low-density non-crystalline InGaZnO₄ (mass density 5.24 g/cm³), O atom (bonded to 2 Ga and 1 Zn at 1.83 to 1.97 Å), defect-free, quenched sample 5 by HSE06 on r²SCAN geometries (remark: such values missed their lab check; a learned potential made the glass) => ¹⁷O NMR quadrupolar coupling parameter C_Q 4.90 MHz